Simulation summary

YHfN (space group P-6m2) by LDA (VWN) → density of states within about 0.2 eV of the Fermi level 0.438 states/eV per atom